First-principles data

## tetragonal magnesium fluoride, substitutional Ca on the Mg site
r2SCAN results
remark: this charge state isn't settled
distance from the Ca atom to its nearest neighbour, F (charge +1): 2.11 Å
displacement of the Ca atom from the lattice site (charge +1): 0.32 Å